Calculated properties

quartz (SiO2) in P3221, No. 154, defect pair of As at the Si position and Ga at the Si position, charge +1, spin 1/2, about C1 symmetry, nucleus: O with 2 Si at 1.59 to 1.64 Å, 2.54 Å from the atom with the most spin by PBEsol on HSE06 geometries (remark: HSE06, which gave the structure, may spread the hole too far) => isotropic hyperfine interaction with the oxygen-17 nucleus -1.12 MHz, anisotropic ¹⁷O hyperfine coupling constant b (A∥ = a + 2b) -12.4 MHz, quadrupolar coupling constant χ of oxygen-17 -4.73 MHz, Voronoi spin population of the atom 0.075 electrons
short-circuited W(110)/Pca2_1-Hf0.5Zr0.5O2(001)/W(110) heterostructure, 8 cation planes thick, ordered alloy, bcc W strained to fit the film, abrupt single-domain model, polarization counted from cubic fluorite, with Zr in place of all the outermost cations at its top interface, polarized away from the top interface by PBEsol on r²SCAN+rVV10 geometries (remark: the same calculation in HSE06 missed its lab check) => φBn at the interface where P points from the electrode into the film 1.35 eV, φBn at the interface where P points from the film into the electrode 1.76 eV, p-type Schottky barrier with polarisation pointing away from the interface 2.70 eV, Schottky barrier for holes ΦBp (P toward the contact) 2.29 eV
OH-terminated amorphous InGaZnO4 (6.9 OH nm⁻²), surface O atom (bonded to Ga and In, and to In of the adsorbate; 2.0 Å below the adsorbate-free surface's top heavy atom; one of 2 alike) beside the adsorbed product of the step O-InCl2* + H2O → O-InCl(OH)* + HCl (earlier: InCl3 monomer binds at O-H and loses Cl as HCl), 0.86 nm⁻² coverage by r²SCAN on r²SCAN+rVV10 geometries (remark: one small patch, and a learned potential made the glass; the surface is metastable, as it has a lower form; the product may have lower forms) => Bader charge on O in the ground state -1.26 e, Bader charge on core-ionised O, counting the hole's positive charge -0.78 e, range of initial-state O 1s core-level shifts among like atoms (max − min) 0.12 eV
Mg:HfO2 in the antipolar Pbca phase, 6.25 cation% Mg, with compensating V_O on 3.12% of O sites, lattice-matched to the polar phase's (111) plane under 0% biaxial strain, own minimum-energy orientation, cation disorder from a single Hf30Mg2O62 SQS by LDA (remark: not checked against measurements) => pseudocubic lattice parameter, shortest axis 4.966 angstrom, pseudocubic lattice parameter bpc, with apc ≤ bpc ≤ cpc 5.027 angstrom, max(apc, bpc, cpc) 5.155 angstrom
fluorinated anatase TiO2(101) with 5.2 terminal and 5.2 bridging F per nm², after replacement of 1.7 O per nm² by 2 F each, surface unit cell of 1.16 nm² by RPBE//r²SCAN+rVV10 (remark: a rebuilt layer, which a real surface needn't reach) => change in vacuum level on surface modification, aligned to the potential in the slab interior 0.09 eV
monoclinic HfO2 in P21/c, Hg on Hf's site, charge -3, spin 1/2, about C1 symmetry by HSE (remark: this charge is never the stable one) => total hafnium spin population 0.09 electrons, total mercury spin population 0.46 electrons, total oxygen spin population 0.46 electrons
N_O near the a-SiO2/a-InGaZnO4 interface, site with 2 Si and 1 Zn neighbors in amorphous SiO2, 1.3 Å away from interface 1 by HSE (remark: one site in one model) => net spin moment, q = -1 0.00 μB, minimum bond length at the N atom (N–Si bond), charge state -1 1.658 angstrom, Q(N) from IAO analysis, charge state -1 -1.31 e
O vacancy with added 2 H near the interface of SiO2 on Si(001) (model 3), 5.6 Å from interface 1 on the amorphous SiO2 side by r²SCAN (remark: one site in one model; includes a wider rearrangement of the stack; not checked against measurements) => total detachment energy of 2 H to free atoms at unchanged charge state 0 5.90 eV, energy gained on binding 2 isolated hydrogen atoms, Fermi level at the VBM of Si 5.90 eV, Eb relative to 2 isolated H atoms (Eb > 0 if bound), EF at midgap of Si 5.90 eV, binding energy of 2 H atoms with respect to free atoms, positive for bound, Fermi level at the Si conduction-band edge 5.90 eV
sublimation 1/2 In2(C5H10N)2(Me)4(s) → InC7H16N(g) (C5H10N has SMILES [NH-]C1CCCC1), molecular crystal, space group P21, hypothetical packing copied from the Al analogue by r²SCAN+rVV10//rev-vdW-DF2 (remark: the same calculation in rev-vdW-DF2 missed its lab check on differences between like compounds; the real compound may be bridged, and far less volatile) => vibrationless sublimation energy Δ_subE at 0 K 178.6 kJ/mol, enthalpy of sublimation at 298 K 172.1 kJ/mol
interstitial H near the interface of Al2O3 on cation-terminated In0.5Ga0.5As(001), 7.3 Å into the In0.5Ga0.5As from interface 1, the upper cation-terminated (001) face of In0.5Ga0.5As against Al2O3, bonded to 1 As at charge +1, bonded to 1 Ga at charge -1 by HSE (remark: one site in one model) => net spin moment, q = +1 0.00 μB, minimum bond length at the H atom (H–As bond), charge state +1 1.531 angstrom, Q(H) from IAO analysis, charge state +1 -0.04 e
amorphous Ga-Zn-O with Ga:Zn = 1:5, O atom (bonded to 2 Ga and 1 Zn at 1.83 to 2.02 Å), defect-free, melt-quenched sample 4 by HSE06 on r²SCAN geometries (remark: such values missed their lab check; a learned potential made the glass; the sign means little, as η is near 1) => ¹⁷O quadrupole coupling C_Q (eQV_zz/h) -4.84 MHz
MgAl2O4 spinel in Fd-3m, Pd on Mg's site, with the pure elements as reservoirs by rev-vdW-DF2 with HSE06 band edges (remark: not checked against measurements) => E_form (EF at midgap) 7.67 eV, thermodynamically stable charge state at EF = E_VBM + Eg/2 0.00 e